DFT results

ordered In0.2Sc0.2Al0.6N [R3m], ε_[0001] = -2.4%, uniaxial / HSE12 / calculated band-gap energy: 3.35 eV
ordered TiPtSi0.25Ge0.75 [P-43m] / DFT (r2SCAN) / V/N: 17.4 Å³ per atom
CaMg2CdO4 [Cmmm], +1.5% biaxial strain in the (001) plane / hybrid DFT (HSE06) / calculated band-gap energy: 3.64 eV
In3SbS2 [Immm], pressure: 0.5 GPa / DFT (r2SCAN) (remark: without LO-TO splitting) / ω_max(Γ): 193 cm-1